Calculated properties

amorphous In-Ga-Zn oxide (In:Ga:Zn = 2:3:1), In atom (bonded to 5 O; 3.47 Å from the defect) at an O vacancy holding one H (charge -1; as H on metal; the missing O was bonded to 2 In and 1 Ga; nearest metals Ga at 1.8 Å, In at 2.2 Å, In at 2.2 Å, Ga at 3.4 Å and In at 3.5 Å) / DFT-r2SCAN (remark: not checked against measurements; a learned potential made the glass; it may ionize in a larger cell; metals trap two of the electrons, and in HSE06 such forms are almost never as stable as charge +1; includes a lasting rearrangement of the glass; without the cell's charged background, about 0.2 eV higher per unit of positive charge; with the core hole its sign may differ) / initial-state contribution to the In 1s binding energy shift from the average over In atoms in the defect-free film: 0.45 eV / initial-state In 1s core-level binding energy shift relative to the same atom in the defect-free structure: 0.38 eV
amorphous In$_{2}$O$_{3}$, In atom (bonded to 5 O; 3.55 Å from the defect) at interstitial H (charge -1; as a hydroxyl; nearest metals In at 2.6 Å, In at 2.7 Å, In at 2.8 Å, In at 2.9 Å and In at 2.9 Å) / DFT-r2SCAN (remark: not checked against measurements; a learned potential made the glass; it may ionize in a larger cell; metals trap two of the electrons, and in HSE06 such forms are almost never as stable as charge +1; includes a lasting rearrangement of the glass; without the cell's charged background, about 0.2 eV higher per unit of positive charge; with the core hole its sign may differ) / initial-state contribution to the In 1s binding energy shift from the average over In atoms in the defect-free film: 0.15 eV / initial-state In 1s core-level binding energy shift relative to the same atom in the defect-free structure: -0.10 eV
InGaZnO$_{4}$ (amorphous, quench rate = 3 K/ps), In atom (bonded to 5 O; to 6 O without the defect; 2.24 Å from the defect) at an O vacancy (charge +2; the missing O was bonded to 1 In, 2 Ga and 1 Zn; nearest metals In at 2.2 Å, Zn at 2.4 Å, Ga at 2.5 Å, Ga at 2.8 Å and In at 3.1 Å) / DFT-r2SCAN (remark: not checked against measurements; a learned potential made the glass; without the cell's charged background, about 0.2 eV higher per unit of positive charge; with the core hole its sign may differ) / initial-state contribution to the In 1s binding energy shift from the average over In atoms in the defect-free film: 0.19 eV / initial-state In 1s core-level binding energy shift relative to the same atom in the defect-free structure: 0.64 eV
amorphous phase of In-Ga-Zn-O with 4:2:3 cation stoichiometry, In atom (bonded to 5 O; 3.86 Å from the defect) at an O vacancy holding two H (charge +2; as one H on metal and a hydroxyl; the missing O was bonded to 3 In; nearest metals In at 2.1 Å, In at 2.5 Å, Zn at 2.8 Å, In at 2.9 Å and Zn at 3.4 Å) / DFT-r2SCAN (remark: not checked against measurements; a learned potential made the glass; without the cell's charged background, about 0.2 eV higher per unit of positive charge; with the core hole its sign may differ) / initial-state contribution to the In 1s binding energy shift from the average over In atoms in the defect-free film: -0.08 eV / initial-state In 1s core-level binding energy shift relative to the same atom in the defect-free structure: 0.01 eV
amorphous phase of In-Ga-Zn-O with 10:1:1 cation stoichiometry, In atom (bonded to 5 O; 2.26 Å from the defect) at an O vacancy (charge +2; the missing O was bonded to 3 In; nearest metals In at 1.7 Å, In at 2.3 Å, In at 2.4 Å, In at 3.1 Å and In at 3.3 Å) / DFT-r2SCAN (remark: not checked against measurements; a learned potential made the glass; includes a lasting rearrangement of the glass; without the cell's charged background, about 0.2 eV higher per unit of positive charge; with the core hole its sign may differ) / initial-state contribution to the In 1s binding energy shift from the average over In atoms in the defect-free film: 0.01 eV / initial-state In 1s core-level binding energy shift relative to the same atom in the defect-free structure: -0.02 eV
amorphous InGaO_x (In/Ga = 3/1), In atom (with a share of the trapped electrons; neighbours O at 2.11, 2.15, 2.16, 2.25 and 2.35 Å; nearest metal In at 2.72 Å; 3.14 Å from the defect) at interstitial H (charge -1; as a hydroxyl; nearest metals In at 2.6 Å, In at 2.6 Å, In at 2.6 Å, In at 2.8 Å and In at 3.1 Å) / DFT-r2SCAN (remark: not checked against measurements; a learned potential made the glass; it may ionize in a larger cell; metals trap two of the electrons, and in HSE06 such forms are almost never as stable as charge +1; includes a lasting rearrangement of the glass; without the cell's charged background, about 0.2 eV higher per unit of positive charge; with the core hole its sign may differ) / initial-state contribution to the In 1s binding energy shift from the average over In atoms in the defect-free film: -0.37 eV / initial-state In 1s core-level binding energy shift relative to the same atom in the defect-free structure: -0.57 eV
amorphous phase of In-Ga-Zn-O with 5:1:3 cation stoichiometry, In atom (bonded to 5 O; 2.83 Å from the defect) at interstitial H (charge +1; as a hydroxyl; nearest metals Zn at 2.3 Å, In at 2.6 Å, In at 2.7 Å, In at 2.8 Å and In at 2.9 Å) / DFT-r2SCAN (remark: not checked against measurements; a learned potential made the glass; without the cell's charged background, about 0.2 eV higher per unit of positive charge; with the core hole its sign may differ) / initial-state contribution to the In 1s binding energy shift from the average over In atoms in the defect-free film: -0.29 eV / initial-state In 1s core-level binding energy shift relative to the same atom in the defect-free structure: -0.02 eV
amorphous In-Ga oxide (In:Ga = 1:1), In atom (bonded to 5 O; 2.95 Å from the defect) at interstitial H (charge -1; as H on metal; nearest metals Ga at 1.6 Å, In at 1.9 Å, Ga at 2.7 Å, In at 2.9 Å and Ga at 3.0 Å) / DFT-r2SCAN (remark: not checked against measurements; a learned potential made the glass; usually not the lowest form at this charge; without the cell's charged background, about 0.2 eV higher per unit of positive charge; with the core hole its sign may differ) / initial-state contribution to the In 1s binding energy shift from the average over In atoms in the defect-free film: -0.06 eV / initial-state In 1s core-level binding energy shift relative to the same atom in the defect-free structure: 0.08 eV